Simulation summary

## Ru (0001), bare, reaction Ru(tmm)(CO)3 → Ru(tmm)(CO)2* + CO* (Ru(tmm)(CO)3 = tricarbonyl(trimethylenemethane)ruthenium) at a full inhibitor layer of 1-hexene (bound by BuCHCH2 → C6H11* + ½ H2; 4.4 per nm²), less one molecule per cell,, in-plane cell area 1.57 nm², pressure of the gas 10 Pa
transition-state theory on rev-vdW-DF2//r2SCAN+rVV10 results
remark: not checked against measurements; from a constrained structure, not a true saddle; other bonds change too; the inhibitors move aside, over an unknown barrier; the top may be a constrained point on the way into the layer; the top may be too high; with estimated vibrations
log10 of the surface reaction rate constant relative to the adsorbed state, k in s⁻¹, T = 250 °C: -4.0

## W (110), bare, reaction Hf(NMe2)4 → Hf(NMe2)3* + NMe2* (Hf(NMe2)4 = tetrakis(dimethylamido)hafnium) at a full inhibitor layer of hexanethiol (bound by HexSH → C6H13S* + ½ H2; 6.1 per nm²), in-plane cell area 1.48 nm², pressure of the gas 10 Pa
transition-state theory on r2SCAN+rVV10 results
remark: not checked against measurements; from a constrained structure, not a true saddle; the inhibitors move aside, over an unknown barrier; with estimated vibrations
log10 of the surface reaction rate constant relative to the adsorbed state, k in s⁻¹, T = 250 °C: -112.5

## methylated amorphous SiO2 (a model of SiOCH), with 2.8 Si-CH3 and 1.4 OH per nm², reaction O-[C3H9Si]* + AlHMe2 → O-AlHMe* + [C3H9Si]Me (AlHMe2 = hydridodimethylaluminium) at a full inhibitor layer of (dimethylamino)trimethylsilane (bound by SiMe3(NMe2) + H* → SiC3H9* + C2H7N; 0.7 per nm²), 1.45 nm² cell, gas at 10 Pa
transition-state theory on HSE06-D3(BJ)//r2SCAN+rVV10 results
remark: not checked against measurements; one patch of a glass that a learned potential made; the slab may have a lower form; with estimated vibrations
log10 of the surface reaction rate constant relative to the adsorbed state, k in s⁻¹, T = 250 °C: -2.1

## non-crystalline HfO₂ with 6.7 surface OH groups per square nanometer, reaction O-H* + Hf(OiPr)4 → O-Hf(OiPr)3* + iPrOH (Hf(OiPr)4 = tetraisopropoxohafnium) at a full inhibitor layer of aniline (bound by aniline + OH* → C6H6N* + H2O; 4.2 per nm²), in-plane cell area 1.19 nm², pressure of the gas 10 Pa
transition-state theory on rev-vdW-DF2//r2SCAN+rVV10 results
remark: not checked against measurements; a surface atom is drawn up, over an unknown barrier; an unconfirmed saddle; crowded by its periodic images; one patch of a glass that a learned potential made; with estimated vibrations
log10 of the surface reaction rate constant relative to the adsorbed state, k in s⁻¹, T = 250 °C: -3.8

## bare Cu(111), reaction Ir(MeCp)(chd) → Ir(chd)* + MeCp* (Ir(MeCp)(chd) = (1,3-cyclohexadiene)(methylcyclopentadienyl)iridium) at a full inhibitor layer of aniline (bound by aniline → C6H6N* + ½ H2; 5.4 per nm²), 1.48 nm² cell, gas at 10 Pa
transition-state theory on rev-vdW-DF2//r2SCAN+rVV10 results
remark: not checked against measurements; a surface atom is drawn up, over an unknown barrier; from a constrained structure, not a true saddle; with estimated vibrations
log10 of the surface reaction rate constant relative to the adsorbed state, k in s⁻¹, T = 250 °C: -19.6

## amorphous Si₃N₄ with surface densities of 4.3 NH₂ and 4.3 NH per nm², reaction [C7H5O2]* + MoO2Cl2 → Cl* + [C7H5O2]MoO2Cl at a full inhibitor layer of benzoic acid (bound by PhCOOH + NH2* → C7H5O2* + NH3; 4.3 per nm²), less one molecule per cell,, in-plane cell area 1.16 nm², pressure of the gas 10 Pa
transition-state theory on r2SCAN+rVV10 results
remark: not checked against measurements; an unconfirmed saddle; its edge-sharing tetrahedra may be unusually reactive; one patch of a glass that a learned potential made; the slab has a lower form; with estimated vibrations
log10 of the surface reaction rate constant relative to the adsorbed state, k in s⁻¹, T = 400 °C: -2.1

## Mo (110), bare, reaction [C4H9S]* + Si(OH)(OtBu)3 → OH* + [C4H9S]Si(OtBu)3 (Si(OH)(OtBu)3 = tris(tert-butoxy)(hydroxy)silane) at a full inhibitor layer of butanethiol (bound by BuSH → C4H9S* + ½ H2; 5.9 per nm²), less one molecule per cell,, in-plane cell area 1.54 nm², pressure of the gas 10 Pa
transition-state theory on rev-vdW-DF2//r2SCAN+rVV10 results
remark: not checked against measurements; a surface atom is drawn up, over an unknown barrier; from a constrained structure, not a true saddle; with estimated vibrations
log10 of the surface reaction rate constant relative to the adsorbed state, k in s⁻¹, T = 250 °C: -62.9

## TiN(100) (clean surface), reaction [C8H17O3P]H* + Ru(EtCp)2 → [C8H17O3P]Ru(EtCp)* + EtCpH (Ru(EtCp)2 = bis(ethylcyclopentadienyl)ruthenium) at a full inhibitor layer of octylphosphonic acid (bound by OctPO3H2 → PC8H18O3* + ½ H2; 5.0 per nm²), less one molecule per cell,, in-plane cell area 1.78 nm², pressure of the gas 10 Pa
transition-state theory on optB88-vdW//r2SCAN+rVV10 results
remark: not checked against measurements; a lower path may exist; from a constrained structure, not a true saddle; its electronic state is in doubt; with estimated vibrations
log10 of the surface reaction rate constant relative to the adsorbed state, k in s⁻¹, T = 250 °C: -57.5